Task: estimate the optB88-vdW//rev-vdW-DF2 result for the reaction H2O(a) + I(a) → HI(a) + OH(a) on Ni/Si-terminated (010) NiSi (axis setting b < a < c) (remark: not checked against measurements).
Answer: reaction energy relative to isolated adsorbed species, without coadsorbate interactions 0.46 eV

Q: What does ωB97M-V//r²SCAN+rVV10 give for the reaction Zr* + 4 F* + 3 Hacac(g) → Zr vacancy + ZrF(acac)3(g) + 3 HF(g) at a top Zr atom (originally bonded to 6 F; already out on the surface, 6.4 Å from its lattice site) on fluorinated (-111) facet of m-ZrO2 carrying 18.0 F per square nanometre (with surface reconstruction, 1.33 nm² surface cell) (remark: r2SCAN+rVV10 missed its lab check on which materials etch; the surface has many rebuilt forms, and lower ones may exist; the surface is metastable, as it has a lower form)?
A: The ΔE_rxn per atom removed (overall reaction) is 2.12 eV.

Task: estimate the rev-vdW-DF2 result for CH3O adsorbed on Ir(111) already carrying 9.7 O adatoms per square nanometre (1.03 nm² surface supercell) (remark: this method missed its lab check on clean surfaces; the layer rearranges into a higher form than its reference, and a lower one may exist; the search may have missed a lower arrangement of the layer).
Answer: formation energy E_f with respect to gaseous CH4, H2O and H2 1.62 eV and change in E_ads with respect to the pristine surface (positive = less strongly bound) 0.49 eV

Q: What does binary-encounter-Bethe (BEB) theory on G0W0 levels//ωB97X-D3(BJ) give for gaseous InMe(SiH3) (name: methyl(silyl)indium) (remark: not checked against measurements)?
A: The σ_ion (total, electron impact, 8 eV) is 0.235 Å², the σ_ion (total, electron impact, 10 eV) is 0.833 Å², the σ_ion (total, electron impact, 12 eV) is 1.57 Å², the σ_ion (total, electron impact, 15 eV) is 3.46 Å², the σ_ion (total, electron impact, 20 eV) is 6.53 Å² and the σ_ion (total, electron impact, 30 eV) is 10.4 Å².

Task: estimate the transition-state theory with Eckart tunneling on PW6B95-D3(BJ)//ωB97X-D3(BJ) result for the gas-phase conversion of Ti(CH3O)3F to Ti(CH3O)4 via protonolysis by CH3OH with release of HF (remark: the same calculation in ωB97M-V missed its lab check on rates).
Answer: log10 of the bimolecular rate constant in cm³/(molecule·s) at 100 °C (high-pressure limit) -18.3, log10 of the bimolecular rate constant in cm³/(molecule·s) at 200 °C (high-pressure limit) -17.5, log10 of the bimolecular rate constant in cm³/(molecule·s) at 300 °C (high-pressure limit) -17.0 and log10 of the bimolecular rate constant in cm³/(molecule·s) at 400 °C (high-pressure limit) -16.5

Task: estimate the ωB97M-V//r²SCAN+rVV10 result for the reaction Si3H8(g) + H* → Si2H5* + SiH4(g) (exchange with a surface group; the molecule's Si atom gives one of its own H atoms to the leaving group, and takes the surface's) at a surface Ge atom on H-covered Ge(001)-2×1 (2.56 nm² cell) (remark: not checked against measurements).
Answer: E_ads before reaction (negative = bound) -0.62 eV, energy change on going from the separated reactants to the separated products -0.62 eV, energy of the adsorbed products relative to the separated reactants, before desorption -0.86 eV and product desorption energy 0.23 eV

Q: What does r²SCAN ΔSCF give for a Hf atom (bonded to 7 O at 2.03 to 2.57 Å; bonded to the added O; 2.9 Å into the monoclinic HfO2(010) from the electrode's outer plane) at interstitial O (1.9 Å into the monoclinic HfO2(010) from the electrode's outer plane) in a stack of m-HfO2(010) between Pt(111) electrodes (remark: atoms' shifts narrowly missed their lab check; one small model of the interface; the shift's zero is unsure by a few tenths of an eV; the frozen core made Hf's shifts 21% too large in test molecules)?
A: The BE(Hf 4f) − mean BE(Hf 4f in defect-free monoclinic HfO2(010), 3–5.5 Å from the metal) is -0.50 eV.

Task: estimate the PBEsol on r²SCAN geometries result for Mn migration by the vacancy mechanism in IrAl (space group Pm-3m) (on Al's site, paired with a vacancy of Al) (remark: not checked against measurements; activation energies built on it missed their lab check).
Answer: migration energy for three-dimensional diffusion 3.00 eV and highest transition-state energy among the impurity hops, referenced to the ground-state impurity–vacancy complex 3.00 eV

Task: estimate the DFT-r2SCAN result for Nb at the Rh Σ11 (113) symmetric tilt GB with [1-10] tilt axis (fcc) (replacing Rh at the most compressed boundary site, coverage of one solute atom per 0.84 nm²) (remark: this method missed its lab check).
Answer: energy of the segregated solute minus that of the solute on a substitutional site in bulk Rh 0.04 eV

Q: What does r²SCAN+rVV10 give for the etch step (*O)2SiF2 + CHF3(g) → (*O)SiF3 + *OCHF2 (CHF3 breaking the Si-O back bond; once the site has reacted with 1 HF) on amorphous SiO2 with 4.1 F per nm² (at the Si that starts bonded to F at 1.56, F at 1.57, O at 1.60 and O at 1.60 Å, whose 1.60 Å bond breaks, 1.45 nm² cell) (remark: one patch of a glass that a learned potential made; one site of one small amorphous model; the surface is metastable, as it has a lower form)?
A: The change in the slab's outward dipole per simulation cell on going from the unreacted surface to the saddle point is 0.95 e Å and the change in the slab's outward dipole per simulation cell from the unreacted surface to the products before desorption is 0.06 e Å.

Task: estimate the DFT-r2SCAN result for Al on Y's site next to F on O's site in cubic Y2O3 (space group Ia-3) (charge +1, C1 symmetry, local vibrational mode: the only one, mainly a stretch of O-Al) (remark: its lab check passed, but had no case like this; may lie within the host's longitudinal optical band).
Answer: vibrational frequency in the harmonic approximation 654 cm-1 and ω_harm (¹⁶O→¹⁸O, one O at 1.82 Å from defect Al) 642 cm-1

Task: estimate the ωB97M-V//ωB97X-D3(BJ) result for gas-phase DEA of Mn(OH)(acac) giving the Mn(OH)⁻ anion and a neutral acac radical (acac: acetylacetonato) (remark: not checked against measurements).
Answer: thermochemical threshold at 0 K 3.39 eV

Q: What does r²SCAN ΔSCF on r²SCAN+rVV10 geometries give for a surface Zr atom (bonded to 6 O, and to N of the adsorbate; 1.2 Å below the adsorbate-free surface's top heavy atom) beside the adsorbed product of the step O-Zr(C5H5)(NMe2)2* → O-Zr(C5H5)(NMeCH2)* + HNMe2 (earlier: ZrCp(NMe2)3 binds at O-H and loses NMe2 as HNMe2) on hydroxylated monoclinic ZrO2(-111), with 4.5 bridging OH per nm² (coverage 0.75 per nm²) (remark: its lab check passed, but had no case like this; the product may have lower forms; less sure for a transition metal in a compound)?
A: The initial-state term of ΔEB(Zr 3d5/2) relative to the substrate line is 0.10 eV.

Task: estimate the DFT-HSE06 result for a Ru_Al center in corundum (Al2O3) (charge +2, spin 3/2, about C3 symmetry, nucleus: O with 4 Al at 1.85 to 2.00 Å, 3.48 Å from the atom with the most spin, mean of 3 alike).
Answer: ¹⁷O A_iso -0.69 MHz, anisotropic ¹⁷O hyperfine coupling constant b (A∥ = a + 2b) -0.57 MHz, ¹⁷O NQCC 2.28 MHz, asymmetry parameter η 0.52, site spin magnetisation (Voronoi-cell integration) 0.005 electrons and spin-up minus spin-down p occupation in the atom's PAW sphere 0.005 electrons

Q: What does DFT-r2SCAN give for an In atom (bonded to 7 O; 3.17 Å from the defect) at interstitial H (charge -1; as H on metal; nearest metals Ga at 1.6 Å, In at 2.1 Å, In at 2.6 Å, In at 3.2 Å and In at 3.5 Å) in amorphous indium gallium oxide with an atomic In:Ga ratio of 2:1 (remark: such values missed their lab check, which had only other elements; a learned potential made the glass; usually not the lowest form at this charge)?
A: The ¹¹⁵In quadrupolar coupling constant C_Q is -371 MHz and the electric field gradient asymmetry parameter is 0.41.

Q: What does HSE06 on r²SCAN geometries give for a Zn atom (bonded to 4 O; 2.73 Å from the defect) at interstitial H (charge -1; as H on metal; nearest metals Zn at 1.7 Å, In at 1.8 Å, Zn at 2.7 Å, Zn at 2.8 Å and Zn at 3.0 Å) in amorphous In-Ga-Zn oxide (In:Ga:Zn = 2:1:3) (remark: such values missed their lab check; a learned potential made the glass; usually not the lowest form at this charge; includes a lasting rearrangement of the glass)?
A: The ⁶⁷Zn quadrupolar coupling constant C_Q is 28.3 MHz.

Task: estimate the transition-state theory with Eckart tunneling on PBE0-D3(BJ)//ωB97X-D3(BJ) result for the gas-phase abstraction TaH3Cp2 + NH2 → TaH2Cp2 + NH3 (remark: not checked against measurements; overstated, as the saddle lies below the reactants; strong spin-orbit coupling is left out).
Answer: log10 of the bimolecular rate constant in cm³/(molecule·s) at 100 °C (high-pressure limit) -10.7, log10 of the bimolecular rate constant in cm³/(molecule·s) at 200 °C (high-pressure limit) -11.1, log10 of the bimolecular rate constant in cm³/(molecule·s) at 300 °C (high-pressure limit) -11.3 and log10 of the bimolecular rate constant in cm³/(molecule·s) at 400 °C (high-pressure limit) -11.5

Task: estimate the DFT-HSE06 result for a Co_Al center in AlN (charge +1, spin 5/2, about C3v symmetry, nucleus: N with 1 Co at 1.90 Å and 3 Al at 1.92 Å, 1.9 Å from the atom with the most spin, mean of 4 alike).
Answer: principal component of A(¹⁴N) with the smallest absolute value 3.99 MHz, ¹⁴N principal hyperfine coupling constant (middle by magnitude) 4.05 MHz, largest-magnitude principal value of the ¹⁴N hyperfine tensor 9.90 MHz and core polarisation term of the ¹⁴N isotropic HFCC -3.86 MHz

Task: estimate the r²SCAN on HSE06 geometries result for the Zn_Sn-Zn_Sn complex in rutile SnO2 (charge -3, spin 1/2, about Cs symmetry, nucleus: Sn with 6 O at 2.02 to 2.09 Å, 4.84 Å from the atom with the most spin, mean of 2 alike).
Answer: site spin magnetisation (Voronoi-cell integration) 0.000 electrons

Task: estimate the PBEsol on HSE06 geometries result for the V_O-Ge_La complex in hexagonal La2O3 (space group P-3m1) (charge 0, spin 1/2, on the O site with 4 La at a mean 2.39 Å, about Cs symmetry, nucleus: Ge with 2 O at 1.91 Å, part of the defect and with the most spin) (remark: this charge is never the stable one).
Answer: ⁷³Ge quadrupolar coupling constant -21.0 MHz and site spin magnetisation (Voronoi-cell integration) 0.469 electrons

Task: estimate the DFT-r2SCAN result for a freestanding [110]-oriented nanowire, 1.2 nm in diameter, of cubic RhAl (space group Pm-3m) (modeled as a periodic Al18Rh18 cell of 36 atoms) (remark: magnetic here, unlike the bulk, perhaps spuriously; another spin state competes).
Answer: largest atomic moment, m_max 0.12 μB, min. on-site moment μ_min (negative if antiparallel to μ_max) 0.00 μB and net total of the atom-resolved magnetic moments (36-atom cell) 0.74 μB

Task: estimate the optB88-vdW//rev-vdW-DF2 result for MoCp(CO)2(NO) adsorbed on Mo(321) precovered with 10.8 O per nm² (1.67 nm² surface supercell) (remark: the same calculation in rev-vdW-DF2 missed its lab check on clean surfaces).
Answer: chemisorption or physisorption energy (negative if bound) -3.00 eV

Task: estimate the rev-vdW-DF2 result for CH3CHNH on Pt(111).
Answer: ΔE_ZPE,ads 0.06 eV, net Bader charge of the adsorbate -0.10 e, work function shift on adsorption at 1 adsorbate per 1.29 nm² -0.74 eV and ω_max of the adsorbate (harmonic) 3313 cm-1

Q: What does transition-state theory with Eckart tunneling on ωB97M-V//ωB97X-D3(BJ) give for the gas-phase reaction Ti(CH3CH(CH3)O)4 + N2H4 → Ti(CH3CH(CH3)O)3(NH2NH) + CH3CH(CH3)OH (remark: this method missed its lab check on rates)?
A: The log10 of the bimolecular rate constant in cm³/(molecule·s) at 100 °C (high-pressure limit) is -20.7, the log10 of the bimolecular rate constant in cm³/(molecule·s) at 200 °C (high-pressure limit) is -19.6, the log10 of the bimolecular rate constant in cm³/(molecule·s) at 300 °C (high-pressure limit) is -18.8 and the log10 of the bimolecular rate constant in cm³/(molecule·s) at 400 °C (high-pressure limit) is -18.2.